Computed values

Task: estimate the DFT-PBEsol result for a (11-20)-oriented hexagonal Cs2GeCS surface (No. 187) (3.6 Å slab) (remark: doubtful).
Answer: density of states within about 0.2 eV of the Fermi level 1.410 states/eV per atom

Q: What does RPBE give for a (100)-oriented tetragonal Ga4AlP5 surface (No. 119) (5.8 Å slab)?
A: The electron affinity is 4.71 eV.

Q: What does DFT-PBE give for cubic Rb3NaMg4F12 (No. 229)?
A: The density is 3.696 g/cm³, the mean distance to the nearest neighbour is 2.207 Å, the lattice constant a is 8.159 Å, the mean distance from Rb to its 12 nearest neighbours is 2.899 Å and the mean distance from Na to its 12 nearest neighbours is 2.842 Å.

Q: What does DFT-PBEsol give for triclinic Ga3Al2As5 (No. 1)?
A: The lattice constant a is 4.023 Å, the lattice constant b is 4.024 Å and the lattice constant c is 16.57 Å.

Q: What does DFT (LDA) give for the point defect N_O (next to 2 Ir and 1 Ti) in orthorhombic TiIrO4 (No. 65) (12.5% N-doped)?
A: The density of states within about 0.4 eV of the Fermi level is 0.288 states/eV per atom.

Q: What does GLLB-SC give for a 2D sheet of monoclinic WMoS3Se (No. 8) (2 ML)?
A: The calculated band gap is 1.60 eV.

Task: estimate the DFT (LDA) result for rock-salt ScAs (Fm-3m).
Answer: density of states within about 0.4 eV of the Fermi level 0.159 states/eV per atom

Q: What does rev-vdW-DF2 give for a 2D sheet of monoclinic Hf3SSe2Te3 (No. 8) (2 ML)?
A: The density of states within about 0.2 eV of the Fermi level is 0.219 states/eV per atom.

Task: estimate the DFT-PBE result for a (11-20)-oriented trigonal CSi3 surface (No. 156) (6.7 Å slab).
Answer: ionization energy 4.59 eV

Q: What does HSEsol give for the (11-20) surface of Sn2GeSi (R3m) (8.6 Å film, hydrogen-capped)?
A: The electron affinity is 3.41 eV.

Q: What does DFT-PBEsol give for a (101)-oriented L10 titanium aluminide surface (11.5 Å slab)?
A: The density of states within about 0.2 eV of the Fermi level is 1.208 states/eV per atom.

Q: What does SevenNet-l3i5 (machine-learned potential) give for a (100)-oriented tetragonal ThCoSi3 surface (No. 107) (12.4 Å slab)?
A: The surface energy is 1.15 J/m2.